First-principles data

crystal & system & method & remark & smallest of the three pseudocubic lattice parameters [Å] & intermediate pseudocubic lattice constant [Å] & long-axis lattice parameter of the pseudocubic cell [Å] \\
\hline
charge-compensated Al-doped tetragonal ZrO$_{2}$ (P42/nmc) with Al on 12.5% of cation sites and vacancies on 3.12% of O sites & stress-free, Zr$_{28}$Al$_{4}$O$_{62}$ SQS supercell, one configuration & DFT-HSE06 & not checked against measurements; the tetragonal cell is distorted, and is tetragonal only on average & 5.045 & 5.072 & 5.158 \\
m-Hf$_{0.5}$Zr$_{0.5}$O$_{2}$ (space group P21/c) with uncompensated oxygen vacancies at 1.56% of oxygen sites & epitaxially strained to the (001) plane of the polar phase at -2% biaxial strain, in its own lowest-energy orientation, single Hf$_{16}$Zr$_{16}$O$_{63}$ SQS & r2SCAN+rVV10 & not checked against measurements & 4.939 & 5.144 & 5.333 \\
monoclinic (P21/c) ZrO2 with Y on 6.25% of the cation sites, Ga on 6.25% of the cation sites and compensating vacancies on 3.12% of the O sites & stress-free, one quasi-random Zr28Y2Ga2O62 cell & DFT-PBEsol & not checked against measurements & 5.160 & 5.199 & 5.292 \\
titanium-doped HfO$_{2}$, monoclinic P21/c polymorph, 6.25% cation-site doping & stress-free, Hf$_{30}$Ti$_{2}$O$_{64}$ SQS supercell, one configuration & DFT-r2SCAN & not checked against measurements & 5.096 & 5.163 & 5.286 \\
Hf$_{0.5}$Zr$_{0.5}$O$_{2}$ in the tetragonal P42/nmc phase with 6.25% silicon substitution on the cation sublattice & epitaxially strained to the (001) plane of the polar phase at +2% biaxial strain, in its own lowest-energy orientation, single Hf$_{15}$Zr$_{15}$Si$_{2}$O$_{64}$ SQS & DFT-PBEsol & not checked against measurements; the tetragonal cell is distorted, and is tetragonal only on average & 5.006 & 5.118 & 5.388 \\
lanthanum–silicon co-doped tetragonal Hf$_{0.5}$Zr$_{0.5}$O$_{2}$ (P42/nmc), on 6.25% and 3.12% of cation sites respectively, with 1.56% of O sites vacant as compensation & stress-free, Zr$_{15}$Hf$_{14}$La$_{2}$SiO$_{63}$ SQS supercell, one configuration & DFT-PBEsol & not checked against measurements & 5.096 & 5.101 & 5.168 \\
Sc-doped m-HfO$_{2}$ (P21/c), 6.25 cat% Sc, with 1.56% compensating O vacancies & epitaxially strained to the (111) plane of the polar phase at +3% biaxial strain, in its own lowest-energy orientation, single Hf$_{30}$Sc$_{2}$O$_{63}$ SQS & DFT (LDA) & not checked against measurements & 4.913 & 5.076 & 5.275 \\
Sn-doped antipolar orthorhombic Pbca HfO$_{2}$ with 18.8% of the cation sites occupied by Sn & stress-free, Hf$_{26}$Sn$_{6}$O$_{64}$ SQS supercell, one configuration & DFT-PBEsol & not checked against measurements & 4.996 & 5.051 & 5.215 \\
antipolar orthorhombic ZrO$_{2}$ (space group Pbca) with substitutional molybdenum at 6.25% of cation sites and charge-compensating vacancies at 3.12% of cation sites & stress-free, Zr$_{29}$Mo$_{2}$O$_{64}$ SQS supercell, one configuration & DFT-PBEsol & not checked against measurements & 5.001 & 5.062 & 5.235 \\
tin-doped ZrO$_{2}$, monoclinic P21/c polymorph, 6.25% cation-site doping & stress-free, Zr$_{30}$Sn$_{2}$O$_{64}$ SQS supercell, one configuration & r2SCAN+rVV10 & not checked against measurements & 5.127 & 5.220 & 5.299 \\
polar orthorhombic Hf$_{0.5}$Zr$_{0.5}$O$_{2}$ (space group 29) with cation-site La at 6.25% and compensating O vacancies on 1.56% of the O sublattice & epitaxially strained to the (001) plane of the polar phase at -1% biaxial strain, in its own lowest-energy orientation, single Hf$_{15}$Zr$_{15}$La$_{2}$O$_{63}$ SQS & DFT-PBEsol & not checked against measurements & 5.010 & 5.137 & 5.219 \\
nonpolar orthorhombic Pbcn HfO$_{2}$ co-doped with 3.12 cat.% Al and 3.12 cat.% Gd and charge-compensated by vacancies on 1.56% of the oxygen sites & stress-free, Hf$_{30}$AlGdO$_{63}$ SQS supercell, one configuration & r2SCAN+rVV10 & not checked against measurements & 4.951 & 5.178 & 5.626 \\